Simulation summary

monoclinic zirconium(IV) oxide, Mo dopant on a Zr site (Mo_Zr), charge -1, spin 3/2, about C1 symmetry by DFT-HSE06 -> net spin on all the Mo atoms 2.44 electrons, net spin on all the O atoms 0.48 electrons, net spin on all the Zr atoms 0.08 electrons